| Compound | Space group | Case | Functional | Result | experiment |
|---|---|---|---|---|---|
| Zr2SOH2Br2 | Pm | +3.6% shear strain between [100] and [010] | LDA | ΔE vs. the undeformed cell 4.942 meV atom⁻¹; τ 2.696 GPa | - |
| ScRh2CuB | P4/mmm | - | PET-OMat-S (machine-learned potential) | wavenumber of the lowest-lying optical phonon at the Brillouin zone centre (negative if imaginary) 43.29 cm⁻¹ | - |
| Cd6S5Te | R3 | at 4.5 GPa | r²SCAN | volume 25 Å3/atom | - |
| Sn4BiAs2 | P1 | - | rev-vdW-DF2 | DOS near EF (about ±0.4 eV) 0.285 states/eV per atom | - |
| Pd3Cu3Au2 | Cmmm | +1% biaxial strain in the (001) plane | WC | calculated energy band gap 0.0 eV | - |
| FeCoPt2Ni2 | P-6m2 | - | r²SCAN | DOS near EF (about ±0.2 eV) 0.657 states/eV per atom; degree of spin polarisation around EF -56.70 %; maximum local spin moment 3.235 μB | - |
| rhombohedral Bi2Te3 | R-3m | - | r²SCAN | hole effective mass (harmonic mean over directions) 0.149 m0 | hole mass = 0.21 m_e (300 K) |
| YAl2GaN4 | Cmmm | - | HSE | volume 10 Å3/atom | - |